First-principles data

Calculations on an isolated pair of neutral Ta and Tl atoms (lowest electronic state found, relative to the separate atoms) with scalar-relativistic r²SCAN (remark: not checked against measurements) yield an interaction energy at a separation of 1 Å of 332.4 eV and an interaction energy at a separation of 1.1 Å of 211.5 eV. Calculations on an isolated pair of neutral Ru and In atoms (lowest electronic state found, relative to the separate atoms) with scalar-relativistic Hartree-Fock (remark: not checked against measurements) yield an interaction energy at a separation of 0.35 Å of 8478.7 eV, an interaction energy at a separation of 0.4 Å of 5820.3 eV, an interaction energy at a separation of 0.45 Å of 4176.2 eV, an interaction energy at a separation of 0.5 Å of 3097.9 eV, an interaction energy at a separation of 0.6 Å of 1776.4 eV and an interaction energy at a separation of 0.7 Å of 1021.8 eV.